DFT results

cuprite (dicopper oxide), Cl substituting for O complexed with N substituting for O, defect charge 0, Cs point symmetry by RPBE at r²SCAN's lattice (remark: the structure may be metastable in r2SCAN) -> ⟨d(N–Cu)⟩ over 4 Cu neighbors of the defect N 1.846 angstrom